{"formula": "Cs2ThI2Br4", "sg": "C2/m", "xc": "PET-OMat-S (machine-learned potential)", "ΔH_f [eV/atom]": -1.86}
{"formula": "Au4CuSn3", "sg": "Pmm2, #25", "xc": "DFT (PBEsol)", "ΔH_f [eV/atom]": -0.07}
{"formula": "Al5As2P2Sb", "sg": "R3m, #160", "xc": "HSE06 hybrid DFT", "ΔH_f [eV/atom]": -0.56}
{"formula": "Mo5NbRh2", "sg": "P-4m2, #115", "xc": "HSE06 hybrid DFT", "remark": "doubtful: it includes the strain energy of another functional's geometry", "ΔH_f [eV/atom]": -0.03}
{"formula": "Ba2ICl3", "sg": "Cm", "xc": "rVV10", "ΔH_f [eV/atom]": -2.61}
{"formula": "Ag6As2O6SSe", "sg": "R3, #146", "xc": "r²SCAN+D3(BJ)", "ΔH_f [eV/atom]": -0.38}
{"formula": "HfW2NbSi4", "sg": "Pmm2", "xc": "PET-OMat-S (machine-learned potential)", "ΔH_f [eV/atom]": -0.20}
{"formula": "ScAgSn", "sg": "F-43m", "xc": "DFT-LDA", "remark": "doubtful: it includes the strain energy of another functional's geometry", "ΔH_f [eV/atom]": -0.49}
{"formula": "MgSc2Sn", "sg": "P4/mmm", "xc": "DFT-LDA", "ΔH_f [eV/atom]": -0.48}
{"formula": "Pb2CdSnTe4", "sg": "R-3m", "xc": "HSE06 hybrid DFT", "ΔH_f [eV/atom]": -0.40}
{"formula": "Sr2MgTeO6", "sg": "C2/m", "xc": "DFT (PBEsol)", "ΔH_f [eV/atom]": -2.39}
{"formula": "HfN6Na2Zr3", "sg": "Cm, #8", "xc": "optB88-vdW", "remark": "doubtful: it includes the strain energy of another functional's geometry", "ΔH_f [eV/atom]": -1.84}
{"formula": "Ca4NPSe", "sg": "Cmcm, #63", "xc": "DFT (PBEsol)", "ΔH_f [eV/atom]": -1.36}
{"formula": "ScPd2", "sg": "Fddd", "xc": "DFT (PBEsol)", "ΔH_f [eV/atom]": -0.84}
{"formula": "Pb4HgS3Se2", "sg": "I4mm", "xc": "DFT-LDA", "ΔH_f [eV/atom]": -0.47}
{"formula": "Ge3S2Se3Te", "sg": "P3m1, #156", "xc": "DFT (PBEsol)", "remark": "doubtful: it includes the strain energy of another functional's geometry", "ΔH_f [eV/atom]": -0.12}